When a Zn atom (neighbours O at 1.80, 1.82 and 2.12 Å; nearest metal Zn at 2.80 Å; 2.61 Å from the defect) at an O vacancy (charge +1; the missing O was bonded to 2 Ga and 2 Zn; nearest metals Zn at 1.8 Å, Ga at 2.1 Å, Ga at 2.4 Å, Zn at 2.6 Å and Ga at 3.1 Å) in amorphous InGaZnO4 of low density (5.53 g/cm³) is calculated with LAK on r2SCAN geometries (remark: not checked against measurements; a learned potential made the glass; the isotropic part lacks core polarization; this form is never the stable one in HSE06), the isotropic value of the ⁶⁷Zn hyperfine A tensor is -8.0 MHz, the ⁶⁷Zn hyperfine tensor eigenvalue closest to zero is -7.4 MHz, the intermediate-magnitude principal component of the zinc-67 hyperfine interaction is -7.6 MHz and the zinc-67 principal hyperfine parameter A of largest magnitude is -9.1 MHz.
When a Zn atom (neighbours O at 1.94, 1.98, 2.00 and 2.05 Å; H at 1.77 Å; nearest metal Zn at 2.71 Å; 1.77 Å from the defect) at interstitial H (charge 0; as H on metal; nearest metals Zn at 1.8 Å, Zn at 1.8 Å, Zn at 1.9 Å, Zn at 2.8 Å and In at 3.2 Å) in a-In-Zn-O (cation ratio In:Zn = 1:2) is calculated with LAK on r2SCAN geometries (remark: a learned potential made the glass; the isotropic part lacks core polarization; this form is never the stable one in HSE06), the isotropic value of the ⁶⁷Zn hyperfine A tensor is -28.6 MHz, the ⁶⁷Zn hyperfine tensor eigenvalue closest to zero is -12.9 MHz, the intermediate-magnitude principal component of the zinc-67 hyperfine interaction is -30.5 MHz and the zinc-67 principal hyperfine parameter A of largest magnitude is -42.4 MHz.
We ran DFT-r2SCAN on a Zn atom (neighbours O at 1.94, 2.00, 2.02 and 2.03 Å; nearest metal Zn at 2.78 Å; 4.99 Å from the defect) at an O vacancy holding one H (charge 0; as H on metal; the missing O was bonded to 1 Ga and 3 Zn; nearest metals Ga at 1.9 Å, Zn at 2.4 Å, Zn at 2.6 Å, Ga at 2.8 Å and Zn at 2.9 Å) in a-Ga-Zn-O (cation ratio Ga:Zn = 1:1) (remark: not checked against measurements; a learned potential made the glass; the isotropic part lacks core polarization; this form is never the stable one in HSE06) and found that its isotropic value of the ⁶⁷Zn hyperfine A tensor is -6.9 MHz, its ⁶⁷Zn hyperfine tensor eigenvalue closest to zero is -3.2 MHz, its intermediate-magnitude principal component of the zinc-67 hyperfine interaction is -7.3 MHz and its zinc-67 principal hyperfine parameter A of largest magnitude is -10.1 MHz.
When a Zn atom (neighbours O at 1.90, 1.92 and 2.11 Å; nearest metal Zn at 2.74 Å; 1.64 Å from the defect) with the most spin in its sphere at an O vacancy (charge +1; the missing O was bonded to 1 Ga and 3 Zn; nearest metals Zn at 1.6 Å, Zn at 1.9 Å, Zn at 2.2 Å, Ga at 3.2 Å and Zn at 3.2 Å) in amorphous Ga-Zn oxide (Ga:Zn = 1:2) is calculated with LAK on r2SCAN geometries (remark: not checked against measurements; a learned potential made the glass; the isotropic part lacks core polarization; this form is never the stable one in HSE06), the isotropic value of the ⁶⁷Zn hyperfine A tensor is 236 MHz, the ⁶⁷Zn hyperfine tensor eigenvalue closest to zero is 224 MHz, the intermediate-magnitude principal component of the zinc-67 hyperfine interaction is 229 MHz and the zinc-67 principal hyperfine parameter A of largest magnitude is 256 MHz.
When a Zn atom (neighbours O at 1.95, 1.96, 1.96 and 2.13 Å; nearest metal Ga at 2.88 Å; 3.63 Å from the defect) at an O vacancy (charge +1; the missing O was bonded to 1 In, 2 Ga and 1 Zn; nearest metals Ga at 1.7 Å, Zn at 1.9 Å, In at 2.5 Å, Ga at 2.7 Å and Ga at 3.0 Å) in amorphous In-Ga-Zn-O (In:Ga:Zn = 1:3:6) is calculated with HSE06 on r2SCAN geometries (remark: not checked against measurements; a learned potential made the glass; it may ionize in a larger cell; the isotropic part lacks core polarization; this form is never the stable one in HSE06), the isotropic value of the ⁶⁷Zn hyperfine A tensor is 33.0 MHz, the ⁶⁷Zn hyperfine tensor eigenvalue closest to zero is 32.2 MHz, the intermediate-magnitude principal component of the zinc-67 hyperfine interaction is 32.5 MHz and the zinc-67 principal hyperfine parameter A of largest magnitude is 34.3 MHz.
When a Zn atom (neighbours O at 1.95, 1.98 and 2.01 Å; H at 1.78 and 1.86 Å; nearest metal Zn at 2.94 Å; 1.78 Å from the defect) at an O vacancy holding two H (charge +1; as two H on metals; the missing O was bonded to 1 In and 3 Zn; nearest metals Zn at 1.9 Å, Zn at 2.1 Å, Zn at 2.2 Å, In at 2.4 Å and Zn at 3.0 Å) in a-In-Zn-O (cation ratio In:Zn = 1:3) is calculated with DFT-r2SCAN (remark: a learned potential made the glass; the structure isn't a minimum in HSE06; the isotropic part lacks core polarization; this form is never the stable one in HSE06), the isotropic value of the ⁶⁷Zn hyperfine A tensor is -31.0 MHz, the ⁶⁷Zn hyperfine tensor eigenvalue closest to zero is -19.4 MHz, the intermediate-magnitude principal component of the zinc-67 hyperfine interaction is -30.6 MHz and the zinc-67 principal hyperfine parameter A of largest magnitude is -43.1 MHz.
We ran LAK on r2SCAN geometries on a Zn atom (neighbours O at 1.90, 1.96 and 1.96 Å; nearest metal Zn at 2.69 Å; 2.03 Å from the defect) at an O vacancy (charge +1; the missing O was bonded to 4 Zn; nearest metals Zn at 1.8 Å, Zn at 1.9 Å, Zn at 2.0 Å, Zn at 2.5 Å and Zn at 3.2 Å) in a-In-Zn-O (cation ratio In:Zn = 1:5) (remark: not checked against measurements; a learned potential made the glass; the isotropic part lacks core polarization; this form is never the stable one in HSE06) and found that its isotropic value of the ⁶⁷Zn hyperfine A tensor is 89.0 MHz, its ⁶⁷Zn hyperfine tensor eigenvalue closest to zero is 81.0 MHz, its intermediate-magnitude principal component of the zinc-67 hyperfine interaction is 83.0 MHz and its zinc-67 principal hyperfine parameter A of largest magnitude is 103 MHz.
We ran DFT-r2SCAN on a Zn atom (neighbours O at 2.02, 2.06, 2.09, 2.17 and 2.19 Å; H at 1.92 Å; nearest metal Ga at 2.84 Å; 1.92 Å from the defect) at interstitial H (charge 0; as H on metal; nearest metals Zn at 1.9 Å, In at 2.0 Å, Ga at 2.6 Å, In at 2.9 Å and Zn at 3.0 Å) in amorphous In-Ga-Zn-O (In:Ga:Zn = 3:1:2) (remark: a learned potential made the glass; the structure isn't a minimum in HSE06; the isotropic part lacks core polarization; this form is never the stable one in HSE06) and found that its isotropic value of the ⁶⁷Zn hyperfine A tensor is -34.8 MHz, its ⁶⁷Zn hyperfine tensor eigenvalue closest to zero is -23.9 MHz, its intermediate-magnitude principal component of the zinc-67 hyperfine interaction is -35.2 MHz and its zinc-67 principal hyperfine parameter A of largest magnitude is -45.3 MHz.
When a Zn atom (neighbours O at 1.90, 1.96 and 2.06 Å; nearest metal Zn at 2.65 Å; 1.83 Å from the defect) with the most spin in its sphere at an O vacancy (charge +1; the missing O was bonded to 4 Zn; nearest metals Zn at 1.8 Å, Zn at 1.9 Å, Zn at 2.0 Å, Zn at 2.4 Å and Zn at 3.1 Å) in amorphous Ga-Zn oxide (Ga:Zn = 1:5) is calculated with DFT-r2SCAN (remark: not checked against measurements; a learned potential made the glass; the isotropic part lacks core polarization; this form is never the stable one in HSE06), the isotropic value of the ⁶⁷Zn hyperfine A tensor is 274 MHz, the ⁶⁷Zn hyperfine tensor eigenvalue closest to zero is 261 MHz, the intermediate-magnitude principal component of the zinc-67 hyperfine interaction is 266 MHz and the zinc-67 principal hyperfine parameter A of largest magnitude is 296 MHz.
When a Zn atom (neighbours O at 1.92, 1.99, 2.06 and 2.11 Å; H at 1.67 Å; nearest metal Zn at 2.82 Å; 1.67 Å from the defect) at interstitial H (charge 0; as H on metal; nearest metals Zn at 1.7 Å, Zn at 1.7 Å, Ga at 2.7 Å, Zn at 3.1 Å and In at 3.2 Å) in amorphous In-Ga-Zn-O (In:Ga:Zn = 1:1:2) is calculated with DFT-r2SCAN (remark: a learned potential made the glass; the structure isn't a minimum in HSE06; the isotropic part lacks core polarization; this form is never the stable one in HSE06), the isotropic value of the ⁶⁷Zn hyperfine A tensor is -50.1 MHz, the ⁶⁷Zn hyperfine tensor eigenvalue closest to zero is -38.7 MHz, the intermediate-magnitude principal component of the zinc-67 hyperfine interaction is -41.5 MHz and the zinc-67 principal hyperfine parameter A of largest magnitude is -70.1 MHz.
When a Zn atom (neighbours O at 1.88, 1.93 and 1.93 Å; nearest metal Ga at 3.09 Å; 2.0 Å from the defect) at an O vacancy (charge +1; the missing O was bonded to 1 In, 1 Ga and 1 Zn; nearest metals Ga at 2.0 Å, Zn at 2.0 Å, In at 2.9 Å, Ga at 3.1 Å and Ga at 3.2 Å) in amorphous In-Ga-Zn-O (In:Ga:Zn = 1:2:1) is calculated with LAK on r2SCAN geometries (remark: not checked against measurements; a learned potential made the glass; the isotropic part lacks core polarization; this form is never the stable one in HSE06), the isotropic value of the ⁶⁷Zn hyperfine A tensor is 92.0 MHz, the ⁶⁷Zn hyperfine tensor eigenvalue closest to zero is 84.0 MHz, the intermediate-magnitude principal component of the zinc-67 hyperfine interaction is 86.0 MHz and the zinc-67 principal hyperfine parameter A of largest magnitude is 107 MHz.
When a Zn atom (neighbours O at 1.89, 2.00, 2.05 and 2.06 Å; nearest metal In at 2.77 Å; 2.06 Å from the defect) at an O vacancy (charge +1; the missing O was bonded to 2 In and 1 Zn; nearest metals In at 2.0 Å, Zn at 2.1 Å, In at 2.3 Å, In at 3.1 Å and Zn at 3.8 Å) in a-In-Zn-O (cation ratio In:Zn = 1:1) is calculated with DFT-r2SCAN (remark: not checked against measurements; a learned potential made the glass; it may ionize in a larger cell; the isotropic part lacks core polarization; this form is never the stable one in HSE06), the isotropic value of the ⁶⁷Zn hyperfine A tensor is 0.7 MHz, the ⁶⁷Zn hyperfine tensor eigenvalue closest to zero is 0.9 MHz, the intermediate-magnitude principal component of the zinc-67 hyperfine interaction is -1.6 MHz and the zinc-67 principal hyperfine parameter A of largest magnitude is 2.9 MHz.
We ran HSE06 on r2SCAN geometries on a Zn atom (neighbours O at 1.90, 1.92 and 1.94 Å; nearest metal Zn at 2.91 Å; 2.16 Å from the defect) at an O vacancy (charge +1; the missing O was bonded to 1 In, 1 Ga and 1 Zn; nearest metals In at 1.9 Å, Zn at 2.2 Å, Ga at 2.8 Å, Zn at 3.1 Å and Zn at 3.3 Å) in amorphous In-Ga-Zn-O (In:Ga:Zn = 1:1:4) (remark: not checked against measurements; a learned potential made the glass; it may ionize in a larger cell; the isotropic part lacks core polarization; this form is never the stable one in HSE06) and found that its isotropic value of the ⁶⁷Zn hyperfine A tensor is 29.1 MHz, its ⁶⁷Zn hyperfine tensor eigenvalue closest to zero is 27.1 MHz, its intermediate-magnitude principal component of the zinc-67 hyperfine interaction is 28.2 MHz and its zinc-67 principal hyperfine parameter A of largest magnitude is 32.1 MHz.
When a Zn atom (neighbours O at 1.93, 1.96 and 1.98 Å; nearest metal Ga at 2.91 Å; 2.03 Å from the defect) at an O vacancy (charge +1; the missing O was bonded to 2 Ga and 1 Zn; nearest metals Ga at 1.9 Å, Zn at 2.0 Å, Ga at 2.2 Å, Ga at 3.7 Å and Zn at 3.9 Å) in amorphous In-Ga-Zn-O (In:Ga:Zn = 1:3:2) is calculated with LAK on r2SCAN geometries (remark: not checked against measurements; a learned potential made the glass; the isotropic part lacks core polarization; this form is never the stable one in HSE06), the isotropic value of the ⁶⁷Zn hyperfine A tensor is 104 MHz, the ⁶⁷Zn hyperfine tensor eigenvalue closest to zero is 96.0 MHz, the intermediate-magnitude principal component of the zinc-67 hyperfine interaction is 99.0 MHz and the zinc-67 principal hyperfine parameter A of largest magnitude is 116 MHz.
When a Zn atom (neighbours O at 1.92, 1.97 and 1.98 Å; nearest metal Zn at 2.87 Å; 1.93 Å from the defect) at an O vacancy (charge +1; the missing O was bonded to 1 In and 2 Zn; nearest metals Zn at 1.9 Å, Zn at 1.9 Å, In at 2.3 Å, Zn at 2.8 Å and Zn at 3.1 Å) in amorphous In-Ga-Zn oxide (In:Ga:Zn = 5:1:6) is calculated with DFT-r2SCAN (remark: not checked against measurements; a learned potential made the glass; it may ionize in a larger cell; the isotropic part lacks core polarization; this form is never the stable one in HSE06), the isotropic value of the ⁶⁷Zn hyperfine A tensor is 163 MHz, the ⁶⁷Zn hyperfine tensor eigenvalue closest to zero is 155 MHz, the intermediate-magnitude principal component of the zinc-67 hyperfine interaction is 157 MHz and the zinc-67 principal hyperfine parameter A of largest magnitude is 178 MHz.